Simulation summary

Crystal  Case  Theory  Remark  Core-level C 1s binding-energy shift (relative to C bonded to 2 H, C and Zn in gaseous ZnEt2, after adding the adsorbate-free surface's work function) [eV]
pristine nickel (111) substrate  C atom (in C2H5Zn; bonded to 2 H, C and Zn) of the adsorbed product of the step ZnEt2 → ZnEt* + Et*, adsorbed at a surface density of 1.20 × 10¹⁴ per cm²  RPBE ΔSCF on r2SCAN+rVV10 geometries  not checked against measurements; the product may have lower forms  -1.29